DFT results

crystal	system	method	remark	result
single Mo atom on freestanding 1T-TiS₂ monolayer with two S vacancies at nearest sites on opposite faces	at the lowest-energy site	r²SCAN+rVV10	a lower state that displaces an atom of the sheet isn't counted	absolute out-of-plane displacement from the sheet mid-plane 1.48 Å; atoms-in-molecules (AIM) charge on Mo 0.85 e; local magnetic moment on the Mo atom from Hirshfeld partitioning 0.36 μB; net spin magnetization 4 μB; shortest molybdenum–sulfur distance 2.43 Å; shortest molybdenum–titanium distance 2.53 Å
one Co atom on free-standing pristine monolayer 1T-ZrS2	where it lands	r²SCAN+rVV10	this method missed its lab check	absolute out-of-plane displacement from the sheet mid-plane 1.97 Å
single Ti atom on free-standing graphene with a V_C monovacancy, 6% biaxial tensile strain	at the relaxed adatom position	r²SCAN+rVV10	this method missed its lab check	absolute out-of-plane displacement from the sheet mid-plane 0.97 Å
single Rh atom on freestanding monolayer 1H-WS₂ with a V_W defect	at the relaxed adatom position	r²SCAN+rVV10	this method missed its lab check	absolute out-of-plane displacement from the sheet mid-plane 2.31 Å